HSE06 ΔSCF on r²SCAN+rVV10 geometries gives an O atom (bonded to H and C) of intact adsorbed acetic acid on bare, unpassivated (100) MgO (coverage 0.71 per nm²) (remark: not checked against measurements; at best metastable, as a reacted form is lower; less sure, as electrons probably drifted into a level that the hole pulls down) a core-level O 1s binding-energy shift (relative to O bonded to H and C in gaseous AcOH) of -0.05 eV. HSE06 ΔSCF gives an O atom (bonded to 3 Al at 1.76 to 1.92 Å; 2.5 Å from the defect's centre; 3.7 Å into the amorphous Al2O3 from the interface) at interstitial H (charge -1; 5.4 Å into the amorphous Al2O3 from the interface) in a stack of a-Al₂O₃-coated a-SiO₂ (remark: atoms' shifts narrowly missed their lab check; one small model of the interface; includes a wider rearrangement of the stack; atoms move off their sites) a core-level O 1s binding-energy shift (relative to the mean line inside the amorphous Al2O3 without the defect) of -0.85 eV. r²SCAN ΔSCF on HSE06 geometries predicts that an O atom (bonded to 2 Si at 1.62 Å with an angle of 152°; 5.4 Å into the amorphous SiO2 from the interface) in a stack of nitrided SiO2 on Si(110) (remark: atoms' shifts narrowly missed their lab check; one small model of the interface) has a core-level O 1s binding-energy shift (relative to the mean line inside the amorphous SiO2) of 0.01 eV. LAK ΔSCF on r²SCAN geometries predicts that an O atom (bonded to 1 Al at 1.84 Å and 2 Hf at 2.04 to 2.22 Å; bonded to the added Al; 2.0 Å into the monoclinic HfO2(010) from the electrode's outer plane) at Al on Ti's site (in the electrode's outer plane) in a stack of MIM structure with a monoclinic HfO₂(010) dielectric, TiN(001) electrodes and 3.7 × 10¹⁴ cm⁻² of excess O (remark: atoms' shifts narrowly missed their lab check; one small model of the interface; the shift's zero is unsure by a few tenths of an eV) has a core-level O 1s binding-energy shift (relative to the mean line 3 to 5.5 Å from the metal in the monoclinic HfO2(010) without the defect) of -0.17 eV. LAK ΔSCF on r²SCAN geometries gives an O atom (neighbours Ga at 1.81 Å (which has 4 O), Zn at 1.86 Å (3 O), In at 2.44 Å (4 O); 3.69 Å from the defect) at an O vacancy holding one H (charge -1; as H on metal; the missing O was bonded to 2 In and 1 Ga; nearest metals Ga at 1.7 Å, In at 2.6 Å, Ga at 3.2 Å, Zn at 3.3 Å and In at 3.5 Å) in low-density a-InGaZnO₄ model with ρ = 4.75 g·cm⁻³ (remark: not checked against measurements; a learned potential made the glass; it may ionize in a larger cell; metals trap two of the electrons, and in HSE06 such forms are almost never as stable as charge +1; without the cell's charged background, about 0.2 eV higher per unit of positive charge) a core-level O 1s binding-energy shift (relative to its element's mean in the defect-free film) of -0.86 eV. PBEsol ΔSCF on r²SCAN+rVV10 geometries predicts that an O atom (in CHO; bonded to C, and to Ir of the surface) of reacted HCHO (split into CHO (on Ir and O) and H (on Ir)) on Ir(111)-(2×2) with 0.25 ML of O in fcc sites (coverage 0.98 per nm²) (remark: not checked against measurements; other products may be lower) has a core-level O 1s binding-energy shift (relative to O bonded to C in gaseous HCHO, after adding the adsorbate-free surface's work function) of -2.29 eV. HSE06 ΔSCF on r²SCAN geometries gives the O atom (of those within 4 Å) whose 1s level changes most at an O vacancy (charge +2) in non-crystalline In–Ga–Zn oxide with [In]:[Ga]:[Zn] = 1:1:4 (remark: not checked against measurements; a learned potential made the glass; without the cell's charged background, about 0.2 eV higher per unit of positive charge; some sites include a lasting rearrangement of the glass) a core-level O 1s binding-energy shift (relative to its element's mean in the defect-free film, mean over 16 sites) of 0.38 eV, a core-level O 1s binding-energy shift (relative to its element's mean in the defect-free film, lowest of 16 sites) of -0.74 eV, a core-level O 1s binding-energy shift (relative to its element's mean in the defect-free film, highest of 16 sites) of 1.33 eV, a core-level O 1s binding-energy shift (relative to its element's mean in the defect-free film, mean over the 4 sites where it's bonded to 1 In, 1 Ga and 1 Zn) of 0.36 eV and a core-level O 1s binding-energy shift (relative to its element's mean in the defect-free film, mean over the 3 sites where it's bonded to 4 Zn) of 0.46 eV. r²SCAN ΔSCF gives the N-vacancy pair (NO–VO) in α-Al₂O₃ (charge -1, atom: O with 4 Al at 1.83 to 2.02 Å, 2.6 Å from the defect) (remark: such values missed their lab check) a core-level O 1s binding-energy shift (relative to the perfect crystal) of -0.68 eV, an initial-state part of the O 1s shift (relative to the perfect crystal) of -0.58 eV and a final-state (screening) part of the O 1s shift (relative to the perfect crystal) of -0.10 eV. HSE06 ΔSCF gives an O atom (bonded to 3 Al at 1.74 to 1.89 Å; 2.5 Å from the defect's centre; 5.1 Å into the amorphous Al2O3 from the interface) at an O vacancy (charge 0; 5.2 Å into the amorphous Al2O3 from the interface) in a stack of a-Al₂O₃-coated a-InGa₃Zn₂O₈ (remark: atoms' shifts narrowly missed their lab check; one small model of the interface) a core-level O 1s binding-energy shift (relative to the same atom without the defect) of -0.10 eV. PBEsol ΔSCF on r²SCAN geometries gives the Ge-S pair (GeSi–SO) in alpha-quartz SiO₂ (charge 0, atom: O with 1 Si at 1.62 Å and 1 Ge at 1.74 Å, 1.7 Å from the defect) (remark: such values missed their lab check) a core-level O 1s binding-energy shift (relative to the perfect crystal) of -0.27 eV. LAK ΔSCF on r²SCAN geometries predicts that an O atom (of a hydroxyl; neighbours Zn at 1.99 Å (which has 4 O), Zn at 2.08 Å (4 O), In at 2.35 Å (6 O); H at 0.971 Å; 0.97 Å from the defect) at interstitial H (charge -1; as a hydroxyl; nearest metals Zn at 2.4 Å, Zn at 2.5 Å, In at 2.7 Å, Zn at 2.9 Å and Zn at 3.3 Å) in non-crystalline In–Ga–Zn oxide with [In]:[Ga]:[Zn] = 5:1:6 (remark: a learned potential made the glass; it may ionize in a larger cell; metals trap two of the electrons, and in HSE06 such forms are almost never as stable as charge +1; without the cell's charged background, about 0.2 eV higher per unit of positive charge) has a core-level O 1s binding-energy shift (relative to its element's mean in the defect-free film) of 2.54 eV. HSE06 ΔSCF gives an O atom (bonded to 1 Si at 1.65 Å and 2 In at 2.17 to 2.18 Å; 3.1 Å from the defect's centre; 0.1 Å into the amorphous InGaZnO4 from the interface) at an O vacancy with added N (charge +4; spin moment 1 μB; 0.4 Å into the amorphous SiO2 from the interface) in a stack of a-SiO₂-coated a-InGaZnO₄ (remark: atoms' shifts narrowly missed their lab check; one small model of the interface; the mean of any spin-split line; includes a wider rearrangement of the stack; atoms move off their sites; the passivant doesn't stay bonded at the defect) a core-level O 1s binding-energy shift (relative to the same atom without the defect) of 2.04 eV. r²SCAN ΔSCF gives an O atom (neighbours Zn at 1.94 Å (which has 3 O), Zn at 1.96 Å (4 O), In at 2.16 Å (3 O), In at 2.17 Å (5 O); 2.89 Å from the defect) at an O vacancy holding one H (charge -1; as H on metal; the missing O was bonded to 3 In and 1 Zn; nearest metals Zn at 1.8 Å, In at 2.2 Å, In at 2.7 Å, In at 2.8 Å and In at 3.4 Å) in amorphous In-Ga-Zn oxide (In:Ga:Zn = 2:1:1) (remark: not checked against measurements; a learned potential made the glass; it may ionize in a larger cell; metals trap two of the electrons, and in HSE06 such forms are almost never as stable as charge +1; without the cell's charged background, about 0.2 eV higher per unit of positive charge) a core-level O 1s binding-energy shift (relative to its element's mean in the defect-free film) of 0.26 eV. HSE06 ΔSCF on r²SCAN+rVV10 geometries predicts that an O atom (in C4H12HfO4; bonded to C and Hf; O-C 1.40 Å, O-Hf 1.92 Å; one of 2 alike) of reacted Hf(OMe)4 (inserted into a surface Ge-Si bond) on Si₀.₅Ge₀.₅(100)-(2×1) with the dangling bond of every dimer atom saturated by one H (coverage 0.82 per nm²) (remark: not checked against measurements; one random arrangement of the alloy; other products may be lower) has a core-level O 1s binding-energy shift (relative to O bonded to C and Hf in gaseous Hf(OMe)4) of -0.47 eV. r²SCAN ΔSCF on r²SCAN+rVV10 geometries gives an O atom (in CH3O3S; bonded to S, and to Hf of the surface; one of 2 alike) of reacted MeSO3H (split into CH3O3S (on Hf) and H (on O)) on hydroxylated m-HfO₂(1̄11) slab with 2.3 singly coordinated and 2.3 bridge-bonded OH groups per nm² of surface (coverage 0.76 per nm²) (remark: not checked against measurements; other products may be lower) a core-level O 1s binding-energy shift (relative to O bonded to S in gaseous MeSO3H) of -1.47 eV, an initial-state part of the O 1s shift (relative to O bonded to S in gaseous MeSO3H) of 0.20 eV and a final-state (screening) part of the O 1s shift (relative to O bonded to S in gaseous MeSO3H) of -1.67 eV. HSE06 ΔSCF on r²SCAN geometries predicts that an O atom (neighbours In at 2.16 Å (which has 5 O), In at 2.20 Å (5 O), In at 2.22 Å (5 O), In at 2.28 Å (6 O); 2.6 Å from the defect) at an O vacancy (charge +2; the missing O was bonded to 3 In; nearest metals In at 2.2 Å, In at 2.6 Å, In at 2.7 Å, In at 3.4 Å and In at 3.7 Å) in In₂O₃ in the amorphous phase (remark: not checked against measurements; a learned potential made the glass; includes a lasting rearrangement of the glass; without the cell's charged background, about 0.2 eV higher per unit of positive charge) has a core-level O 1s binding-energy shift (relative to its element's mean in the defect-free film) of 0.88 eV. PBEsol ΔSCF on r²SCAN+rVV10 geometries predicts that an O atom (bonded to H and C; donating an H bond to O) of intact adsorbed hexafluoroacetylacetone (enol) on Ru(0001)-p(2×2)-O (θ = 1/4, hcp sites) (coverage 0.99 per nm²) (remark: not checked against measurements) has a core-level O 1s binding-energy shift (relative to O bonded to H and C in gaseous Hhfac, after adding the adsorbate-free surface's work function) of -2.15 eV. PBEsol ΔSCF on r²SCAN+rVV10 geometries gives an O atom (in CHO2; bonded to C, and to Si of the surface) of reacted HCOOH (split into CHO2 (on Si) and H (on Si)) on clean Si(100)-p(2×2) surface with asymmetric dimers (coverage 0.85 per nm²) (remark: not checked against measurements; other products may be lower) a core-level O 1s binding-energy shift (relative to O bonded to C in gaseous HCOOH) of -1.26 eV. RPBE ΔSCF on r²SCAN+rVV10 geometries predicts that an O atom (bonded to H, and to Ti of the surface) of intact adsorbed OH on TiN(111) with a complete O monolayer at the would-be N positions and 1/3 ML of H bound to O (coverage 1.08 per nm²) (remark: not checked against measurements; an idealized termination; at best metastable, as a reacted form is lower; a bond of the surface opens) has a core-level O 1s binding-energy shift (relative to O bonded to 2 H in gaseous H2O, after adding the adsorbate-free surface's work function) of -4.31 eV. HSE06 ΔSCF on r²SCAN geometries gives an O atom (neighbours Ga at 1.87 Å (which has 4 O), Ga at 1.88 Å (4 O), Zn at 2.16 Å (5 O); 1.51 Å from the defect) at an O vacancy (charge +2; the missing O was bonded to 2 In, 1 Ga and 1 Zn; nearest metals Zn at 1.9 Å, Ga at 2.0 Å, In at 2.4 Å, In at 2.6 Å and Ga at 3.3 Å) in non-crystalline In–Ga–Zn oxide with [In]:[Ga]:[Zn] = 2:1:2 (remark: not checked against measurements; a learned potential made the glass; without the cell's charged background, about 0.2 eV higher per unit of positive charge) a core-level O 1s binding-energy shift (relative to its element's mean in the defect-free film) of 0.70 eV. LAK ΔSCF on r²SCAN geometries gives an O atom (neighbours Ga at 1.84 Å (which has 4 O), Ga at 1.88 Å (4 O), Zn at 2.06 Å (4 O), Zn at 2.44 Å (4 O)) in non-crystalline In–Ga–Zn oxide with [In]:[Ga]:[Zn] = 1:1:2 (defect-free, quenched sample 5) (remark: not checked against measurements; a learned potential made the glass) a core-level O 1s binding-energy shift (relative to its element's mean in the defect-free film) of 0.82 eV. PBEsol ΔSCF on HSE06 geometries predicts that an O atom (bonded to 2 Hf at 1.91 to 1.92 Å with an angle of 146°; 2.7 Å into the amorphous HfO2 from the interface) in a stack of a-HfO₂/a-SiO₂ stack (model 2) (remark: atoms' shifts narrowly missed their lab check; one small model of the interface) has a core-level O 1s binding-energy shift (relative to the mean line inside the amorphous HfO2) of -0.35 eV, an initial-state part of the O 1s shift (relative to the mean line inside the amorphous HfO2) of -0.44 eV and a final-state (screening) part of the O 1s shift (relative to the mean line inside the amorphous HfO2) of 0.09 eV. LAK ΔSCF on r²SCAN geometries predicts that an O atom (of a hydroxyl; neighbours Zn at 1.98 Å (which has 5 O), Ga at 2.11 Å (5 O), Ga at 2.18 Å (5 O); H at 0.969 Å; 0.97 Å from the defect) at interstitial H (charge +1; as a hydroxyl; nearest metals Ga at 2.4 Å, Zn at 2.4 Å, Ga at 2.6 Å, Ga at 3.1 Å and Ga at 3.2 Å) in amorphous gallium zinc oxide with an atomic Ga:Zn ratio of 5:1 (remark: a learned potential made the glass; without the cell's charged background, about 0.2 eV higher per unit of positive charge) has a core-level O 1s binding-energy shift (relative to its element's mean in the defect-free film) of 1.53 eV. LAK ΔSCF on r²SCAN geometries predicts that an O atom (neighbours In at 2.13 Å (which has 5 O), In at 2.22 Å (5 O), In at 2.25 Å (5 O), In at 2.31 Å (6 O); 2.76 Å from the defect) at an O vacancy (charge +2; the missing O was bonded to 3 In; nearest metals In at 2.2 Å, In at 2.2 Å, In at 2.8 Å, In at 3.3 Å and In at 3.6 Å) in amorphous indium zinc oxide with an atomic In:Zn ratio of 2:1 (remark: not checked against measurements; a learned potential made the glass; includes a lasting rearrangement of the glass; without the cell's charged background, about 0.2 eV higher per unit of positive charge) has a core-level O 1s binding-energy shift (relative to its element's mean in the defect-free film) of 1.08 eV.